Compound & Symmetry & Functional & Calculated bandgap energy [eV] \\
\hline
MnSbTe & P3m1 & rev-vdW-DF2+SOC & 0.00 \\